[PET-OMAD-S (machine-learned potential)] gamma-Ge₃N₄, uniaxially strained by -1.5% along [001]: energy relative to the unstrained cell = 1.872 meV/atom, uniaxial stress, positive in tension = -4.049 GPa
[GGA-PBE] Pb₂HfZrO₆ (Fm3̄m, cubic): formation energy = -2.45 eV/atom
[r²SCAN] HfSnSe₄ (Imma, orthorhombic): formation energy = -0.93 eV/atom
[r²SCAN] SrCaHf2O6 (P4/mmm) (remark: doubtful: it includes the strain energy of another functional's geometry): formation energy = -3.65 eV/atom